Within PBE0-D3(BJ)//ωB97X-D3(BJ), the gas-phase abstraction Rh(MeCp)(chd) + OH → Rh(cyclo[CH2CHCHCHCHCH])(MeCp) + H2O (chd: 1,3-cyclohexadiene) (remark: the same calculation in ωB97M-V missed its lab check on transition metals' reaction enthalpies) is found to have a H(products) − H(reactants) at 298 K of -142.5 kJ mol⁻¹. Within ωB97M-V//ωB97X-D3(BJ), the gas-phase ligand exchange via proton transfer InCl<sub>3</sub> + CH<sub>3</sub>C(O)OH → In(CH<sub>3</sub>C(O)O)Cl<sub>2</sub> + HCl is found to have a H(products) − H(reactants) at 298 K of -10.0 kJ mol⁻¹, a Gibbs free energy of reaction at 100 °C and 1 bar of 0.3 kJ mol⁻¹, a Gibbs free energy of reaction at 200 °C and 1 bar of 3.2 kJ mol⁻¹, a Gibbs free energy of reaction at 300 °C and 1 bar of 6.1 kJ mol⁻¹ and a Gibbs free energy of reaction at 400 °C and 1 bar of 8.9 kJ mol⁻¹. Within r2SCAN-D4//ωB97X-D3(BJ), the gas-phase protolysis TaH2(NH2)Cp2 + NH3 → TaH(NH2)2Cp2 + H2 (remark: the same calculation in ωB97M-V missed its lab check on transition metals' reaction enthalpies) is found to have a H(products) − H(reactants) at 298 K of 7.5 kJ mol⁻¹. the gas-phase formation of GeH<sub>3</sub>Cl and BHCl<sub>2</sub> from GeH<sub>4</sub> and BCl<sub>3</sub> via ligand exchange was studied in CCSD(T)//ωB97X-D3(BJ) (remark: not checked against measurements), where its H(products) − H(reactants) at 298 K equals 7.9 kJ mol⁻¹. Within ωB97M-V//ωB97X-D3(BJ), the formation of AlH(SiHClCH<sub>3</sub>)(CH<sub>3</sub>) from AlH(CH<sub>3</sub>)<sub>2</sub> and SiHCl via gas-phase insertion (remark: an atom bridges the metal and another atom in the product) is found to have a H(products) − H(reactants) at 298 K of -179.8 kJ mol⁻¹, a Gibbs free energy of reaction at 100 °C and 1 bar of -116.0 kJ mol⁻¹, a Gibbs free energy of reaction at 200 °C and 1 bar of -99.1 kJ mol⁻¹, a Gibbs free energy of reaction at 300 °C and 1 bar of -82.4 kJ mol⁻¹ and a Gibbs free energy of reaction at 400 °C and 1 bar of -65.9 kJ mol⁻¹. Within r2SCAN+rVV10//PBE0-D3(BJ), the gas-phase reaction CH2CHNCCH2 → CH2CN + CH2CH (remark: not checked against measurements) is found to have a 298 K enthalpy of reaction of 268.2 kJ mol⁻¹. the homogeneous gas-phase protolytic reaction between SiH<sub>2</sub>I<sub>2</sub> and PH<sub>3</sub> producing PH<sub>2</sub>SiH<sub>2</sub>I and HI was studied in CCSD(T)//ωB97X-D3(BJ), where its H(products) − H(reactants) at 298 K equals 54.7 kJ mol⁻¹. the gas-phase formation of InHF<sub>2</sub> and SiF(CH<sub>3</sub>)<sub>3</sub> from InF<sub>3</sub> and SiH(CH<sub>3</sub>)<sub>3</sub> via ligand exchange was studied in ωB97M-V//ωB97X-D3(BJ) (remark: not checked against measurements), where its H(products) − H(reactants) at 298 K equals -142.2 kJ mol⁻¹, its Gibbs free energy of reaction at 100 °C and 1 bar equals -143.8 kJ mol⁻¹, its Gibbs free energy of reaction at 200 °C and 1 bar equals -144.6 kJ mol⁻¹, its Gibbs free energy of reaction at 300 °C and 1 bar equals -145.4 kJ mol⁻¹ and its Gibbs free energy of reaction at 400 °C and 1 bar equals -146.2 kJ mol⁻¹. Within PW6B95-D3(BJ)//ωB97X-D3(BJ), the gas-phase ligand exchange via proton transfer ZrF<sub>4</sub> + HN(CH<sub>3</sub>)<sub>2</sub> → Zr(N(CH<sub>3</sub>)<sub>2</sub>)F<sub>3</sub> + HF (remark: the same calculation in ωB97M-V missed its lab check on transition metals' reaction enthalpies) is found to have a H(products) − H(reactants) at 298 K of 98.2 kJ mol⁻¹. Within r2SCAN-D4//ωB97X-D3(BJ), the gas-phase addition pathway from RuO<sub>4</sub> + H<sub>2</sub>S to RuO<sub>3</sub>(OH)(SH) (remark: not checked against measurements; a species has a lower, rearranged form; a ground state's spin is unsure) is found to have a H(products) − H(reactants) at 298 K of 48.4 kJ mol⁻¹. the gas-phase oxidative addition Rh(acac) + Cl2 → Rh(acac)Cl2 (acac: acetylacetonate) was studied in ωB97M-V//ωB97X-D3(BJ) (remark: this method missed its lab check on transition metals' reaction enthalpies; a ground state's spin is unsure), where its H(products) − H(reactants) at 298 K equals -297.9 kJ mol⁻¹, its Gibbs free energy of reaction at 100 °C and 1 bar equals -240.9 kJ mol⁻¹, its Gibbs free energy of reaction at 200 °C and 1 bar equals -225.1 kJ mol⁻¹, its Gibbs free energy of reaction at 300 °C and 1 bar equals -209.4 kJ mol⁻¹ and its Gibbs free energy of reaction at 400 °C and 1 bar equals -193.8 kJ mol⁻¹. the gas-phase ligand exchange Al(CH3CH(CH3)O)(CH3)2 + In(CH3)3 → Al(CH3)3 + In(CH3CH(CH3)O)(CH3)2 was studied in r2SCAN-D4//ωB97X-D3(BJ) (remark: not checked against measurements), where its H(products) − H(reactants) at 298 K equals 70.3 kJ mol⁻¹. the gas-phase ligand exchange RhF6 + SiH3N(CH3)2 → Rh(N(CH3)2)F5 + SiH3F was studied in PW6B95-D3(BJ)//ωB97X-D3(BJ) (remark: not checked against measurements; spin-contaminated), where its H(products) − H(reactants) at 298 K equals -363.1 kJ mol⁻¹. Within ωB97M-V//ωB97X-D3(BJ), the gas-phase formation of ZrClF<sub>3</sub> and TiCl<sub>3</sub>F from ZrF<sub>4</sub> and TiCl<sub>4</sub> via ligand exchange (remark: not checked against measurements) is found to have a H(products) − H(reactants) at 298 K of -3.6 kJ mol⁻¹, a Gibbs free energy of reaction at 100 °C and 1 bar of -12.5 kJ mol⁻¹, a Gibbs free energy of reaction at 200 °C and 1 bar of -14.9 kJ mol⁻¹, a Gibbs free energy of reaction at 300 °C and 1 bar of -17.3 kJ mol⁻¹ and a Gibbs free energy of reaction at 400 °C and 1 bar of -19.7 kJ mol⁻¹. Within ωB97M-V//ωB97X-D3(BJ), the homogeneous gas-phase protolytic reaction between RhHCl<sub>2</sub> and H<sub>2</sub> producing RhH<sub>2</sub>Cl and HCl (remark: this method missed its lab check on transition metals' reaction enthalpies) is found to have a H(products) − H(reactants) at 298 K of 10.2 kJ mol⁻¹, a Gibbs free energy of reaction at 100 °C and 1 bar of 6.2 kJ mol⁻¹, a Gibbs free energy of reaction at 200 °C and 1 bar of 4.9 kJ mol⁻¹, a Gibbs free energy of reaction at 300 °C and 1 bar of 3.8 kJ mol⁻¹ and a Gibbs free energy of reaction at 400 °C and 1 bar of 2.8 kJ mol⁻¹. the gas-phase silylation Ru(C2H5)Cp(CO)2 + SiH2Cl2 → Ru(SiHCl2)Cp(CO)2 + C2H6 was studied in PBE0-D3(BJ)//ωB97X-D3(BJ) (remark: not checked against measurements), where its H(products) − H(reactants) at 298 K equals -160.9 kJ mol⁻¹. the gas-phase protolysis Sc(Me-amd)Cp2 + CH3OH → Sc(CH3O)Cp2 + HMe-amd (HMe-amd: N,N'-dimethylacetamidine, Me-amd: N,N'-dimethylacetamidinate) was studied in PBE0-D3(BJ)//ωB97X-D3(BJ) (remark: the same calculation in ωB97M-V missed its lab check on transition metals' reaction enthalpies), where its H(products) − H(reactants) at 298 K equals 35.2 kJ mol⁻¹. Within PBE0-D3(BJ)//ωB97X-D3(BJ), the homogeneous gas-phase protolytic reaction between GaH(CH<sub>3</sub>)<sub>2</sub> and H<sub>2</sub> producing GaH<sub>2</sub>(CH<sub>3</sub>) and CH<sub>4</sub> is found to have a H(products) − H(reactants) at 298 K of -25.7 kJ mol⁻¹. the gas-phase oxidative addition Mo(EtCp)2 + HCl → MoH(EtCp)2Cl was studied in r2SCAN-D4//ωB97X-D3(BJ) (remark: the same calculation in ωB97M-V missed its lab check on transition metals' reaction enthalpies), where its H(products) − H(reactants) at 298 K equals -177.4 kJ mol⁻¹. Within PW6B95-D3(BJ)//ωB97X-D3(BJ), the gas-phase oxidative addition Rh(EtCp)(CO) + PH3 → RhH(EtCp)(PH2)(CO) (remark: the same calculation in ωB97M-V missed its lab check on transition metals' reaction enthalpies) is found to have a H(products) − H(reactants) at 298 K of -164.9 kJ mol⁻¹. Within r2SCAN-D4//ωB97X-D3(BJ), the abstraction Ru(CH2CHCHCH2)(PhEt)(g) + Br(g) → Ru(cyclo[C(CHCH<sub>3</sub>)CHCHCHCHCH])(CH<sub>2</sub>CHCHCH<sub>2</sub>)(g) + HBr(g) (PhEt: ethylbenzene) (remark: the same calculation in ωB97M-V missed its lab check on transition metals' reaction enthalpies) is found to have a H(products) − H(reactants) at 298 K of -15.6 kJ mol⁻¹. gas-phase Si<sub>2</sub>H<sub>6</sub> activation by IrH(PF<sub>3</sub>)<sub>3</sub> through oxidative addition to yield IrH(SiH<sub>3</sub>)<sub>2</sub>(PF<sub>3</sub>)<sub>3</sub> was studied in ωB97M-V//ωB97X-D3(BJ) (remark: this method missed its lab check on transition metals' reaction enthalpies), where its H(products) − H(reactants) at 298 K equals -205.2 kJ mol⁻¹, its Gibbs free energy of reaction at 100 °C and 1 bar equals -131.6 kJ mol⁻¹, its Gibbs free energy of reaction at 200 °C and 1 bar equals -111.6 kJ mol⁻¹, its Gibbs free energy of reaction at 300 °C and 1 bar equals -91.6 kJ mol⁻¹ and its Gibbs free energy of reaction at 400 °C and 1 bar equals -71.8 kJ mol⁻¹. Within PBE0-D3(BJ)//ωB97X-D3(BJ), the gas-phase protolysis Ti(CH3)2Cp2 + N2H4 → Ti(NH2NH)(CH3)2Cp + CpH (remark: the same calculation in ωB97M-V missed its lab check on transition metals' reaction enthalpies) is found to have a H(products) − H(reactants) at 298 K of 31.4 kJ mol⁻¹. Within r2SCAN-D4//ωB97X-D3(BJ), the gas-phase protolysis Sc(Me-amd)Cp2 + HCOOH → Sc(HCOO)Cp2 + HMe-amd (HMe-amd: N,N'-dimethylacetamidine, Me-amd: N,N'-dimethylacetamidinate) (remark: the same calculation in ωB97M-V missed its lab check on transition metals' reaction enthalpies) is found to have a H(products) − H(reactants) at 298 K of -51.1 kJ mol⁻¹.